DFT results

According to PET-OMAD-S (machine-learned potential), A15 Nb$_{3}$In (biaxially strained by -1% in the (001) plane) has a ΔE vs. the undeformed cell of 2.385 meV atom⁻¹ and a mean in-plane stress σ$_{∥}$ (positive = tensile) of -2.165 GPa.